Computed values

Crystal, Symmetry, System, Theory, Remark, Result
gas-phase dissociative ionization e⁻ + Hdmap → CH3CH(CH2)OH + NMe2⁺ + 2 e⁻, -, parent molecule: 1-dimethylamino-2-propanol, ωB97M-V//ωB97X-D3(BJ), "a ground state's spin is unsure; the ion is taken intact, though it has a lower isomer", thermochemical threshold energy at 0 K 12.26 eV
β-Ga2O3, C2/m, "substitutional carbon on the oxygen site, on the O site with 3 Ga neighbours at a mean 1.91 Å, net spin 0 μB at charge +2 and 1 μB at charge +1, in a metastable form at charge +1", HSE06 hybrid DFT, one charge is never the lowest (negative U); the host also self-traps holes; such energies were too low in their lab check, vertical emission energy if radiative (hole capture at charge +1) 1.41 eV; vertical photoionization energy (hole release from charge +2) 4.09 eV
I elimination from adsorbed cyclo[CH(SiI)CHCHCHCH] to adsorbed cyclo[CH(Si)CHCHCHCH] plus adsorbed I on the Si-terminated CoSi2(111) surface, -, -, optB88-vdW//rev-vdW-DF2, the same calculation in rev-vdW-DF2 missed its lab check, activation barrier from the adsorbed reactant 0.35 eV
Ru, P63/mmc, "step along [0001] on the (10-10) surface, unreconstructed, terrace ending in a close pair of planes, one layer high, from the vicinal (4-1-30) surface with terraces 9.4 Å wide, second lowest-energy edge termination in PBEsol, whose least coordinated atom is Ru with 5 neighbours", RPBE on rescaled PBEsol geometries, the same calculation in r2SCAN+rVV10 missed its lab check, step formation energy per period 909 meV; step formation energy per length 211.5 meV/Å
reduced-density amorphous InGaZnO4 (ρ = 4.75 g cm⁻³), -, "O atom (neighbours Zn at 1.97 Å (which has 4 O), In at 2.06 Å (4 O), In at 2.10 Å (5 O); 2.63 Å from the defect) at an O vacancy (charge +1; the missing O was bonded to 3 In; nearest metals In at 2.1 Å, In at 2.3 Å, In at 2.5 Å, Ga at 3.2 Å and Zn at 3.6 Å)", HSE06 on r²SCAN geometries, not checked against measurements; a learned potential made the glass; it may ionize in a larger cell; this form is never the stable one in HSE06, isotropic ¹⁷O hyperfine coupling -126 MHz; principal ¹⁷O hyperfine value (smallest in size) -116 MHz; principal ¹⁷O hyperfine value (middle in size) -118 MHz; principal ¹⁷O hyperfine value (largest in size) -142 MHz
isolated neutral Na–Zr atom pair, -, "lowest electronic state found, positive if the Zr end is positive", scalar-relativistic r²SCAN, -, dipole moment (0.2 Å apart) -1.61 D; dipole moment (0.25 Å apart) -1.71 D; dipole moment (0.3 Å apart) 3.28 D; dipole moment (0.35 Å apart) 3.91 D; dipole moment (0.4 Å apart) 4.80 D; dipole moment (0.45 Å apart) 5.26 D
w-Al0.542Sc0.458N with a 180° domain wall on (11-20), -, "the armchair inversion boundary, one random arrangement of 240 sites", LDA on r²SCAN+rVV10 geometries, not checked against measurements, "wall energy 157 mJ/m²; mean barrier for the wall to move one step, held flat 106 mJ/m²"
Si-site P complexed with H in the vicinity of the Si(001)–SiO2 interface, -, 3.7 Å into the Si from interface 1, HSE06 hybrid DFT, one site in one model; shallow levels aren't counted, stable charge with the Fermi level at the VBM of Si 2 e; stable charge with the Fermi level at the CBM of Si 0.00 e